{"formula": "layer of F adatoms on Co/Si-terminated CoSi2(110)", "case": "4.9 F atoms/nm²", "xc": "r²SCAN+rVV10 on rescaled rev-vdW-DF2 geometries", "remark": "the same calculation in rev-vdW-DF2 missed its lab check on pure metals", "mean adsorption energy per F atom, F taken from gaseous HF minus ½ H2, negative if exothermic [eV]": -1.16}